First-principles data

A nearest-neighbor Si_Zr–Ge_Zr pair in m-O2Zr (charge -1, spin 1/2, about C1 symmetry, nucleus: O with 1 Ge at 1.82 Å and 2 Zr at 2.11 to 2.18 Å, 1.82 Å from the atom with the most spin) was studied in DD-PBE0 on HSE06 geometries (remark: this charge is never the stable one), where its isotropic ¹⁷O HFCC equals -46.6 MHz, its A_dip(¹⁷O) (A∥ = A_iso + 2A_dip) equals -10.6 MHz, its C_Q(¹⁷O) equals -4.80 MHz and its Voronoi spin population of the atom equals 0.063 electrons.
A nearest-neighbor Vac_O–Lu_Hf pair in monoclinic HfO2 (charge 0, spin 1/2, on the O site with 3 Hf at a mean 2.08 Å, about C1 symmetry, nucleus: O with 3 Hf at 2.05 to 2.11 Å, 2.11 Å from the atom with the most spin) was studied in r²SCAN on HSE06 geometries (remark: in a test radical the isotropic part was over 25% off the all-electron value), where its isotropic ¹⁷O HFCC equals -8.36 MHz and its A_dip(¹⁷O) (A∥ = A_iso + 2A_dip) equals -3.48 MHz.
Within HSE06 hybrid DFT, a nearest-neighbor Zr_Al–Ca_Al pair in sapphire (Al2O3) (charge +1, spin 1/2, about C1 symmetry, nucleus: O with 4 Al at 1.86 to 1.98 Å, 2.61 Å from the atom with the most spin) is found to have an isotropic ¹⁷O HFCC of -3.19 MHz, an A_dip(¹⁷O) (A∥ = A_iso + 2A_dip) of -4.31 MHz, a C_Q(¹⁷O) of 2.17 MHz, a quadrupolar asymmetry parameter η_Q of 0.54, a Voronoi spin population of the atom of 0.022 electrons and a s-projected spin magnetization within the atom's PAW sphere of 0.001 electrons.
Within PBEsol on HSE06 geometries, Si on Hf's site next to Ta on Hf's site in HfZrO4 (space group Pc) (polar orthorhombic phase, Hf and Zr in alternate (001) planes, charge 0, spin 1/2, about C1 symmetry, nucleus: O with 1 Ta at 2.06 Å, 1 Hf at 2.12 Å and 1 Zr at 2.13 Å, 2.06 Å from the atom with the most spin) (remark: this charge is never the stable one) is found to have an isotropic ¹⁷O HFCC of 4.00 MHz, an A_dip(¹⁷O) (A∥ = A_iso + 2A_dip) of -2.16 MHz, a C_Q(¹⁷O) of 1.84 MHz and a Voronoi spin population of the atom of 0.034 electrons.